Simulation summary

compound	symmetry	case	method	result
anti-ThCr2Si2-type BiGd$_{2}$O$_{2}$	-	under uniaxial strain of -0.5% in the [001] direction	r2SCAN meta-GGA	lowest zone-center optical phonon frequency (negative if imaginary) 55.89 cm^-1
InGaS2	R3m	-	PET-OMat-S+D3(BJ) (machine-learned potential)	lowest zone-center optical phonon frequency (negative if imaginary) 25.97 cm^-1
tetragonal Pt$_{2}$SSe	P$\bar{4}$m2	under uniaxial strain of -2% in the [110] direction	HSE06 hybrid DFT	lowest zone-center optical phonon frequency (negative if imaginary) 102.9 cm^-1
In2Ga2P2SbAs	P2	-	PET-OMAD-S (machine-learned potential)	lowest zone-center optical phonon frequency (negative if imaginary) 47.80 cm^-1
orthorhombic AgLi$_{3}$Ba$_{4}$Sb$_{4}$	Imm2	-	r2SCAN meta-GGA	lowest zone-center optical phonon frequency (negative if imaginary) 59.24 cm^-1
cubic LaAl$_{2}$Ca	Fm$\bar{3}$m	-	DFT (PBEsol)	lowest zone-center optical phonon frequency (negative if imaginary) 161.7 cm^-1; 300 K electron mean free path 3.235 nm
cubic spinel cadmium indate	-	-	DFT (PBEsol)	lowest zone-center optical phonon frequency (negative if imaginary) 82.33 cm^-1; optical birefringence (extraordinary minus ordinary) 0.000
tetragonal WCr$_{3}$Sb$_{8}$	P422	under biaxial strain of -3.6% in the (110) plane, other dimensions fixed	r2SCAN meta-GGA	lowest zone-center optical phonon frequency (negative if imaginary) 50.84 cm^-1
monoclinic Lu$_{4}$PAsBi$_{2}$	P2/m	-	PET-OMat-S (machine-learned potential)	lowest zone-center optical phonon frequency (negative if imaginary) 51.67 cm^-1
orthorhombic Th$_{2}$ZnMgN$_{4}$	Pmm2	-	DFT (PBEsol)	lowest zone-center optical phonon frequency (negative if imaginary) 75.81 cm^-1
rhombohedral CaNaTeI	R3m	-	DFT (PBEsol)	lowest zone-center optical phonon frequency (negative if imaginary) 57.66 cm^-1; average electronic part of the relative permittivity 4.811; isotropic average of the lattice thermal conductivity tensor at 300 K 1.038 W/mK; lattice thermal conductivity perpendicular to the c axis at 300 K 1.231 W/mK; κ$_{ph}$ ∥ c at 300 K 0.651 W/mK; directionally averaged lattice thermal conductivity at 300 K without isotope scattering 1.041 W/mK
GeSb2Se4	R-3m	-0.75% uniaxial strain along [0001]	DFT-LDA	lowest zone-center optical phonon frequency (negative if imaginary) 45.03 cm^-1
rhombohedral Sn$_{3}$Ag	R$\bar{3}$m	-	PET-OMat-S (machine-learned potential)	lowest zone-center optical phonon frequency (negative if imaginary) 70.44 cm^-1
orthorhombic Ta$_{3}$TiSi$_{2}$	Fmm2	-	PET-OMat-S (machine-learned potential)	lowest zone-center optical phonon frequency (negative if imaginary) 106.3 cm^-1
In3Ge2Bi2	C2/m	-	DFT (PBEsol)	lowest zone-center optical phonon frequency (negative if imaginary) 26.93 cm^-1
cubic MnSi$_{4}$	Im$\bar{3}$m	-	DFT (PBEsol)	lowest zone-center optical phonon frequency (negative if imaginary) -110.8 cm^-1
orthorhombic CuAg$_{7}$	Fmmm	-	PET-OMAD-S (machine-learned potential)	lowest zone-center optical phonon frequency (negative if imaginary) 71.52 cm^-1
orthorhombic AlGaB$_{2}$Sb$_{4}$	Pmm2	+1% biaxial strain parallel to (001)	DFT (PBEsol)	lowest zone-center optical phonon frequency (negative if imaginary) 63.26 cm^-1
tetragonal Cd$_{5}$S$_{3}$Te$_{2}$	I$\bar{4}$m2	under uniaxial strain of -0.75% in the [001] direction	PET-OMAD-S+D3(BJ) (machine-learned potential)	lowest zone-center optical phonon frequency (negative if imaginary) 24.70 cm^-1
trigonal LaCaNaBr$_{6}$	P3	lattice fixed to that of NaSrLaBr$_{6}$	MACE-MPA-0 (machine-learned potential)	lowest zone-center optical phonon frequency (negative if imaginary) 42.42 cm^-1
SrLaPt2Sb2	P-3m1	-	SevenNet-l3i5 (machine-learned potential)	lowest zone-center optical phonon frequency (negative if imaginary) 39.21 cm^-1
trigonal PdCo$_{4}$Fe	P3m1	-	SevenNet-l3i5 (machine-learned potential)	lowest zone-center optical phonon frequency (negative if imaginary) 59.22 cm^-1
Cu2CdSnSeTe3	Cm	-3% uniaxial strain along [010]	r2SCAN meta-GGA	lowest zone-center optical phonon frequency (negative if imaginary) 44.07 cm^-1
Sc4AsSb3	Cmmm	-	MACE-MPA-0 (machine-learned potential)	lowest zone-center optical phonon frequency (negative if imaginary) 68.50 cm^-1
famatinite-type Cu$_{3}$AsSe$_{4}$	-	applied [110]–[001] shear of +1.5%	r2SCAN meta-GGA	lowest zone-center optical phonon frequency (negative if imaginary) 62.11 cm^-1
tetragonal BiGa$_{2}$Rh$_{4}$Nb$_{4}$Sb	I$\bar{4}$	lattice fixed to that of Nb$_{4}$Co$_{4}$Ga$_{2}$BiSb	r2SCAN meta-GGA	lowest zone-center optical phonon frequency (negative if imaginary) 112.6 cm^-1
monoclinic Cu$_{4}$Ca$_{2}$Te$_{3}$Se	Cm	pressure: 3 GPa	SevenNet-l3i5 (machine-learned potential)	lowest zone-center optical phonon frequency (negative if imaginary) 35.21 cm^-1
tetragonal MgBaGeSe$_{4}$	P4/nbm	-	PET-OMAD-S+D3(BJ) (machine-learned potential)	lowest zone-center optical phonon frequency (negative if imaginary) 22.93 cm^-1
tetragonal AlNiRuNb	I$\bar{4}$m2	pressure: 8 GPa	PET-OMat-S (machine-learned potential)	lowest zone-center optical phonon frequency (negative if imaginary) 166.7 cm^-1
Cu2CdSnS2Se2	C2	-	DFT (PBEsol)	lowest zone-center optical phonon frequency (negative if imaginary) 51.65 cm^-1
orthorhombic calcium indate	Cmcm	under biaxial strain of +1.5% in the (100) plane, other dimensions fixed	HSE06 hybrid DFT	lowest zone-center optical phonon frequency (negative if imaginary) 50.54 cm^-1
hexagonal In$_{2}$Mg$_{3}$Ca$_{3}$	P$\bar{6}$2m	-	PET-OMAD-S (machine-learned potential)	lowest zone-center optical phonon frequency (negative if imaginary) 70.11 cm^-1